Computed values

According to r²SCAN+rVV10, Ge2SeS (P21/m) has a ΔEf of -0.2 eV atom⁻¹. According to r²SCAN+rVV10, the (001) surface of ThNI (P4/nmm) (ending in I over Th) has a surface energy γ of 0.1 J/m^2. According to r²SCAN+rVV10, the (101) surface of SnBrCl (Pnma) (ending in 2 Br over Sn, from the bulk band edges) has an ionization potential of 6.6 eV. According to HSE06, the (100) surface of Mg6NiO8 (Fm-3m) (ending in O over Mg4O2, from the bulk band edges) has an E_vac − E_CBM of 3.4 eV. According to r²SCAN with HSE06 band edges, scandium-site zirconium (Zr_Sc) in TiSc2CaO6 (R3) (Wyckoff site 3a, x = 0, y = 0, z = 0.22) (remark: further charges may be stable) has an E(0/+1) - E_VBM of 4.13 eV and an E_CBM - E(0/+1) of 1.08 eV. According to r²SCAN with HSE06 band edges, tin-site antimony (Sb_Sn) in perovskite SnBaO3 (in the growth environment that most promotes this defect) (remark: further charges may be stable; Its formation energy is below zero at every Fermi level, so either the crystal takes up this defect in bulk, or a competing phase that would limit it isn't listed) has a formation energy with the Fermi level at midgap of -1.69 eV. At the r²SCAN+rVV10 level, the (0001) surface of Fe2Ga2S5 (P63/mmc) (ending in S over Ga) shows a surface energy γ of 0.1 J/m^2. According to r2SCAN, the (01-12) Fe6Ta7 surface (R-3m) (top layer Ta, then Fe) has a workfunction of 4.3 eV. At the r2SCAN level, the (110) Sn2Cu4Sr surface (I4/mcm) (top layer 2 Sr, then Sn and, on the other side, top layer Sn, then 2 Cu) shows an average surface energy of the two slab faces of 1.04 J/m^2 and an average of the principal surface stresses (mean of both faces, tension positive) of 0.1 N/m. At the HSE06 level, interstitial palladium diffusion in garnet Al5Y3O12 (Ia-3d) (q=0) shows an Em (3D) of 0.32 eV. According to r²SCAN with HSE06 band edges, sulfur-site nitrogen (N_S) in Al2Ag2SeS3 (C2) (Wyckoff site 2b, x = 0, y = 0.72, z = 0.5, growth conditions minimizing the defect formation energy) has a formation energy with the Fermi level at midgap of 2.02 eV. At the HSE06 level, Li on Sn's site in rutile SnO2 (P42/mnm) (remark: further charges may be stable) shows a ZPL energy for hole capture by the -2 charge state of 1.62 eV, a Franck–Condon shift for hole capture at charge -2 of 0.85 eV, an average phonon energy ⟨ħω⟩ for hole trapping at a defect of charge -2 of 39 meV, a Huang–Rhys factor S (lower bound, hole capture, q = -2) of 21.8, a classical barrier for nonradiative hole capture in charge state -2 of 0.17 eV and a photoluminescence peak energy for radiative recombination of a valence-band hole with the defect in charge state -2 of 0.77 eV.